Q: What does DFT-PBE give for BiLaK in I4/mmm, No. 139 (under +6.75% shear between [001] and [100])?
A: The density of states within about 0.2 eV of the Fermi energy is 0.636 states/eV per atom, the strain energy per atom is 4.875 meV atom⁻¹ and the shear component of the stress tensor is 0.553 GPa.

Task: estimate the DFT-PBEsol result for δ-vanadium nitride.
Answer: density of states within about 0.2 eV of the Fermi energy 0.862 states/eV per atom

Task: estimate the DFT-PBEsol result for antiperovskite InLa₃C.
Answer: density of states within about 0.2 eV of the Fermi energy 0.747 states/eV per atom, modulus of rigidity (Hill average) 36.49 GPa, VRH Young's modulus 91.10 GPa, elastic constant C11 111.4 GPa, elastic constant C12 34.73 GPa and elastic constant C44 35.32 GPa

Q: What does DFT-PBE give for orthorhombic Ni₃Sb (+2% [001] uniaxial strain, lateral dimensions fixed)?
A: The density of states within about 0.2 eV of the Fermi energy is 0.794 states/eV per atom, the strain energy per atom is 3.372 meV atom⁻¹ and the uniaxial tensile stress (negative in compression) is 4.178 GPa.

Q: What does revPBE give for Ni3Sn in Fm-3m?
A: The density of states within about 0.2 eV of the Fermi energy is 0.747 states/eV per atom and the mean Fermi speed is 4.466 10⁵ m/s.

Measurements on AlMn2V (Fm-3m) find an ordered moment of 1.5 μB (L21, for Mn, 298 K, neutron powder diffraction).
Q: What does PW91 give for L21 AlMn₂V (remark: doubtful)?
A: The density of states within about 0.2 eV of the Fermi energy is 0.727 states/eV per atom, the mean Fermi speed is 2.124 10⁵ m/s, the degree of spin polarisation around E_F is -95.57 % and the maximum local spin moment is 1.390 μ_B.

Q: What does DFT-PBEsol give for TiSi (titanium monosilicide) in Cmmm, No. 65 (+2% [010] uniaxial strain, lateral dimensions fixed)?
A: The density of states within about 0.2 eV of the Fermi energy is 0.591 states/eV per atom, the strain energy per atom is 3.008 meV atom⁻¹ and the uniaxial tensile stress (negative in compression) is 3.082 GPa.

Q: What does DFT (r2SCAN) give for α-scandium?
A: The density of states within about 0.2 eV of the Fermi energy is 1.940 states/eV per atom and the mean Fermi speed is 2.359 10⁵ m/s.

Q: What does DFT-PBE give for LaNdBi2 in R-3m (+1.5% biaxial strain in the (0001) plane)?
A: The density of states within about 0.2 eV of the Fermi energy is 1.566 states/eV per atom, the mean Fermi speed is 1.220 10⁵ m/s, the degree of spin polarisation around E_F is 84.00 %, the maximum local spin moment is 3.135 μ_B, the strain energy per atom is 2.816 meV atom⁻¹ and the mean in-plane stress σ_∥ (positive = tensile) is 0.851 GPa.

Q: What does DFT-PBE give for In₂Ag in R3̄m, No. 166?
A: The density of states within about 0.2 eV of the Fermi energy is 0.399 states/eV per atom, the mean Fermi speed is 10.84 10⁵ m/s, the Drude plasma energy ħω_p averaged over directions is 8.869 eV, the intraband plasma energy for polarisation parallel to the basal plane is 9.031 eV, the Drude plasma energy ħω_p along the c axis is 8.536 eV and the product of resistivity and electron mean free path, averaged over directions is 8.454 10⁻¹⁶ Ω m².

Q: What does PW91 give for hexagonal niobium diboride?
A: The density of states within about 0.2 eV of the Fermi energy is 0.341 states/eV per atom and the mean Fermi speed is 8.196 10⁵ m/s.

Task: estimate the r²SCAN+D3(BJ) result for Mg₂SbSe₂ in P6₃/mmc, No. 194 (lattice fixed to that of Mg₂SbTe₂) (remark: doubtful).
Answer: density of states within about 0.2 eV of the Fermi energy 1.183 states/eV per atom

Task: estimate the DFT (LDA) result for W₂HfTa₂C₅ in C2/m, No. 12.
Answer: density of states within about 0.2 eV of the Fermi energy 0.324 states/eV per atom

Q: What does DFT (r2SCAN) give for fluorite-type nickel disilicide (under +2.25% shear between [001] and [110])?
A: The density of states within about 0.2 eV of the Fermi energy is 0.273 states/eV per atom, the mean Fermi speed is 6.632 10⁵ m/s, the strain energy per atom is 1.794 meV atom⁻¹ and the shear component of the stress tensor is 2.060 GPa.

Task: estimate the DFT-PBEsol result for dhcp palladium.
Answer: density of states within about 0.2 eV of the Fermi energy 2.159 states/eV per atom and mean Fermi speed 2.385 10⁵ m/s

Q: What does rev-vdW-DF2 give for GaTe (gallium telluride) in F4̄3m, No. 216?
A: The density of states within about 0.2 eV of the Fermi energy is 0.885 states/eV per atom, the mean Fermi speed is 4.105 10⁵ m/s and the total-energy difference E − E_P6̄m2 is 305.1 meV atom⁻¹.